Calculated properties

Within rev-vdW-DF2, tellurium disulfide in P2_12_12_1 is found to have a volume of 27.2 Å³/atom. Within PBEsol, the scandium platinum boride Sc2Pt6B in Fm-3m is found to have a volume of 15.0 Å³/atom. Within mBEEF, the potassium gold cadmium telluride KAuCdTe2 in P2/c (remark: doubtful: it relaxed to a cell whose proportions differ from the given one's by over 8%) is found to have a volume of 36.2 Å³/atom. the magnesium lanthanum oxide MgLa3O in Pm-3m was studied in r²SCAN, where its volume equals 26.9 Å³/atom. Within rev-vdW-DF2, Ge3S2Te4 in P3m1 is found to have a volume of 24.9 Å³/atom. Within r2SCAN+D4, C7H4F2Se in P21/m is found to have a volume of 13.6 Å³/atom. Within PET-OMAD-S (machine-learned potential), Ge4Si7C in Pm is found to have a volume of 18.9 Å³/atom. Tl8Al intermetallic in I4/mmm was studied in r²SCAN, where its volume equals 28.9 Å³/atom.